First-principles data

GFN1-xTB (tight binding) predicts that Cu21SiGe2 (No. 71) (remark: doubtful: it includes the strain energy of another functional's geometry) has an energy relative to the composition-weighted average of Cu7Si and Cu7Ge in their Fm-3m forms of -9.618 meV per atom.